Calculated properties

monoclinic Bi₅S₅Sn in C2/m; r2SCAN+SOC; electronic density of states near the Fermi level (within about 0.4 eV) 0.311 states/eV per atom
orthorhombic FeN₂Zr₄ in Cmcm, spins ferromagnetic; hybrid DFT (HSE06) (remark: doubtful); maximum local spin moment 2.205 μ_B
monoclinic manganese(III) fluoride in C2/c, spins up-up-down-down; WC; magnetization M 0.00 μ_B/atom
trigonal ordered Cd₀.₂₅Mg₀.₅Zn₀.₂₅S in P3m1; optPBE-vdW; incompressibility 57 GPa
orthorhombic CdO₄SnZn in Pmma, -1% uniaxial strain along [001]; MACE-MPA-0 (machine-learned potential); volume 13.3 A^3/atom
monoclinic Mo₃Zr₄ in C2/m; DFT (r2SCAN); electronic density of states near the Fermi level (within about 0.2 eV) 1.135 states/eV per atom
trigonal LaLi₂NaP₂ in P-3m1; DFT-PBEsol; volume 18.8 A^3/atom
orthorhombic ordered In₀.₅Al₀.₅P₀.₂₅As₀.₇₅ in Cmmm; DFT (LDA); electronic density of states near the Fermi level (within about 0.2 eV) 0.482 states/eV per atom